Calculated properties

Formula, Symmetry, System, Method, Remark, Result
monoclinic HfO₂, -, "oxygen divacancy (Vac_{O}–Vac_{O}), 3-fold Hf-coordinated O site (mean distance 2.08 Å) and 3-fold Hf-coordinated O site (mean distance 2.08 Å), total magnetic moment 1 μB for q = +3 and 0 μB for q = +2", HSE06, "the pair isn't bound at some charges; from an extrapolated curve; such barriers missed their lab check, and real ones can be far lower", "ΔEb for electron capture, q = +3 (classical, from potential energy curves along the configuration coordinate) 0.58 eV"
tetragonal SrTiO₃, -, "Ti vacancy defect (Vac_{Ti}), M_tot = 1 μ_B at q = -1, M_tot = 0 μ_B at q = -2, metastable state at q = -2", DD-r2SCAN, "one charge is never the lowest (negative U); depends on the cell's size; may include a distortion of the host itself; such barriers missed their lab check, and real ones can be far lower", "ΔEb for electron capture, q = -1 (classical, from potential energy curves along the configuration coordinate) 0.01 eV; Marcus barrier for electron capture in charge state -1 0.01 eV; Marcus barrier for hole capture in charge state -2 0.04 eV"
α-quartz SiO2, P3221, "P on Si's site next to P on Si's site, net spin 1 μB at charge +1 and 0 μB at charge 0", DD-r2SCAN, "one charge is never the lowest (negative U); one vibration describes it poorly; such barriers missed their lab check, and real ones can be far lower", "ΔEb for electron capture, q = +1 (classical, from potential energy curves along the configuration coordinate) 0.82 eV; Marcus barrier for electron capture in charge state +1 0.70 eV; Marcus barrier for hole capture in charge state 0 0.90 eV"
HfSiO4, I41/amd, "Sn on Hf's site, net spin 0 μB at charge 0 and 1 μB at charge -1", HISS, "one charge is never the lowest (negative U); such barriers missed their lab check, and real ones can be far lower", "ΔEb for electron capture, q = 0 (classical, from potential energy curves along the configuration coordinate) 0.07 eV; Marcus barrier for electron capture in charge state 0 0.07 eV"
wurtzite AlN, "P6₃mc, No. 186", "Re-on-Al substitution (Re_{Al}), M_tot = 4 μ_B at q = 0, M_tot = 5 μ_B at q = -1, metastable state at q = 0", HISS, "such barriers missed their lab check, and real ones can be far lower", "ΔEb for electron capture, q = 0 (classical, from potential energy curves along the configuration coordinate) 0.37 eV; Marcus barrier for electron capture in charge state 0 0.39 eV"
c-Si, -, "S-Se pair (S_{Si}–Se_{Si}), total spin moment of 1 μB in the +1 charge state and 0 μB in the 0 charge state", HSE06, "depends on the cell's size; from an extrapolated curve; such barriers missed their lab check, and real ones can be far lower", "ΔEb for electron capture, q = +1 (classical, from potential energy curves along the configuration coordinate) 0.31 eV"
monoclinic ZrO₂, "P2₁/c, No. 14", "Pd-on-Zr substitution (Pd_{Zr}), total spin moment of 1 μB in the -3 charge state and 0 μB in the -4 charge state", HSE06, "it has rearranged away from the named sites; a lower electronic state was found; the carrier changes its orbital on the way; one vibration describes it poorly; the host also self-traps holes; from an extrapolated curve; such barriers missed their lab check, and real ones can be far lower", "classical thermal barrier for hole capture from the 1D configuration-coordinate model, starting charge state -4 1.88 eV"
rutile TiO₂, -, "W-on-Ti substitution (W_{Ti}), total spin moment of 1 μB in the +1 charge state and 2 μB in the 0 charge state", HISS, "depends on the cell's size; the host also self-traps holes; from an extrapolated curve; such barriers missed their lab check, and real ones can be far lower", "classical thermal barrier for hole capture from the 1D configuration-coordinate model, starting charge state 0 1.33 eV; Marcus barrier for hole capture in charge state 0 1.15 eV"
bixbyite In2O3, Ia-3, "Cd on In's site, on the In site with 6 O neighbours at a mean 2.19 Å, net spin 1 μB at charge 0 and 0 μB at charge -1", HISS, "such barriers missed their lab check, and real ones can be far lower", "ΔEb for electron capture, q = 0 (classical, from potential energy curves along the configuration coordinate) 0.84 eV; Marcus barrier for electron capture in charge state 0 1.17 eV"
theta-Al2O3, C2/m, "N on O's site, on the O site with 3 Al neighbours at a mean 1.83 Å, net spin 0 μB at charge +3 and 1 μB at charge +2", r2SCAN, "it has rearranged away from the named sites; the same atoms are lower as another defect; the carrier changes its orbital on the way; one vibration describes it poorly; one charge would lose its carrier to a band; such barriers missed their lab check, and real ones can be far lower", "classical thermal barrier for hole capture from the 1D configuration-coordinate model, starting charge state +2 1.37 eV"
cubic Y₂O₃, "Ia-3, No. 206", "Ca-on-Y substitution (Ca_{Y}), yttrium site having 6 oxygen neighbours, mean distance 2.28 Å, excess of spin-up over spin-down worth 1 μB at charge 0 and 0 μB at charge -1", HISS, "the same atoms are lower as another defect; the host also self-traps holes; from an extrapolated curve; such barriers missed their lab check, and real ones can be far lower", "classical thermal barrier for hole capture from the 1D configuration-coordinate model, starting charge state -1 0.01 eV; Marcus barrier for hole capture in charge state -1 0.01 eV"
3C-SiC, "F-43m, No. 216", "interstitial N atom (Nᵢ), total spin moment of 1 μB in the 0 charge state and 0 μB in the -1 charge state", HISS, "a lower electronic state was found; the carrier changes its orbital on the way; such barriers missed their lab check, and real ones can be far lower", "ΔEb for electron capture, q = 0 (classical, from potential energy curves along the configuration coordinate) 0.42 eV; Marcus barrier for electron capture in charge state 0 0.22 eV; Marcus barrier for hole capture in charge state -1 0.60 eV"
rutile SnO₂, "P4₂/mnm, No. 136", "Ga-on-Sn substitution (Ga_{Sn}), total spin moment of 1 μB in the 0 charge state and 0 μB in the -1 charge state", r2SCAN, "from an extrapolated curve; such barriers missed their lab check, and real ones can be far lower", "ΔEb for electron capture, q = 0 (classical, from potential energy curves along the configuration coordinate) 0.88 eV; Marcus barrier for electron capture in charge state 0 1.35 eV; classical thermal barrier for hole capture from the 1D configuration-coordinate model, starting charge state -1 0.02 eV; Marcus barrier for hole capture in charge state -1 0.02 eV"
cubic C, "Fd-3m, No. 227", "substitutional Pt atom (Pt_{C}), total spin moment of 3 μB in the -1 charge state and 2 μB in the -2 charge state", DD-r2SCAN, "such barriers missed their lab check, and real ones can be far lower", "ΔEb for electron capture, q = -1 (classical, from potential energy curves along the configuration coordinate) 0.01 eV; Marcus barrier for electron capture in charge state -1 0.01 eV"
zinc-blende SiGe, F-43m, "P on Ge's site next to a vacancy of Si, an ordered alloy, net spin 1 μB at charge 0 and 2 μB at charge -1", r2SCAN, "the spin is unsure; such barriers missed their lab check, and real ones can be far lower", "ΔEb for electron capture, q = 0 (classical, from potential energy curves along the configuration coordinate) 0.36 eV; Marcus barrier for electron capture in charge state 0 0.47 eV; Marcus barrier for hole capture in charge state -1 0.11 eV"
cubic BN, -, "Mn-on-B substitution (Mn_{B}), total spin moment of 2 μB in the +2 charge state and 1 μB in the +1 charge state", r2SCAN, "such barriers missed their lab check, and real ones can be far lower", "classical thermal barrier for hole capture from the 1D configuration-coordinate model, starting charge state +1 0.01 eV; Marcus barrier for hole capture in charge state +1 0.01 eV"